Calculated properties

With HSE06 at r²SCAN's lattice, we obtain for a defect pair of an Al substitutional on Ga and the N self-interstitial in wurtzite GaN (charge +1, Cs symmetry, local vibrational mode: the 3rd highest of 6) (remark: may lie within the host's longitudinal optical band) a harmonic wavenumber of 760 cm-1.
With r²SCAN+rVV10, we obtain for a loss peak (mostly the Si-H stretch of SiH bonded to three Si; the lower in wavenumber of 2 such) in the infrared difference spectrum (after less before, reacting groups only, field normal to the surface, 20 cm-1 line width) of the step SiCl4(g) → SiCl3* + Cl* (at two bonded surface atoms (bare Si and bare Si)) on otherwise H-passivated (110) surface of Si (1.3 nm² surface cell) (remark: the product may have lower forms) a harmonic wavenumber of 2140 cm-1.
With rev-vdW-DF2, we obtain for the band of the O-H stretch of OH bonded to Ga and In (one mode per cell) at the reacting site before the step O-H* + MoO2Cl2 → O-MoO2Cl* + HCl on amorphous InGaZnO$_4$ surface carrying 6.9 × 10¹⁴ OH/cm² (1.2 nm² surface cell) (remark: such values missed their lab check in r2SCAN+rVV10; one small patch, and a learned potential made the glass) a harmonic wavenumber of 3644 cm-1.
Calculations on the band of the antisymmetric C-H stretch of CH2 bonded to C and Si (mixed with the antisymmetric C-H stretch of CH2 bonded to two C; one mode per cell) at the reacting site after the step O-H* + O-Si(nPr)Cl2* → (O)2Si(nPr)Cl* + HCl (earlier: Si(nPr)Cl3 binds at O-H and loses Cl as HCl) on amorphous SiO2 with 4.1 OH per nm² (1.5 nm² cell) with r²SCAN+rVV10 (remark: such values missed their lab check in r2SCAN+rVV10; one small patch, and a learned potential made the glass; the product may have lower forms) yield a harmonic wavenumber of 3040 cm-1, a Morse-corrected vibrational frequency of 2910 cm-1 and a harmonic band position after H → D exchange of 2250 cm-1.